Simulation summary

| crystal | case | functional | ground-state partial charge on Mo from Bader analysis [e] | final-state partial charge on Mo from Bader analysis, including the charge of the core hole [e] |
|---|---|---|---|---|
| bare (110)-oriented molybdenum surface | surface Mo atom (bonded to 10 Mo, and to 3 C of the adsorbate; 0.1 Å above the adsorbate-free surface's top heavy atom) beside intact adsorbed acetylacetone (enol), coverage 0.89 per nm² | r2SCAN on r2SCAN+rVV10 geometries | 0.29 | -0.16 |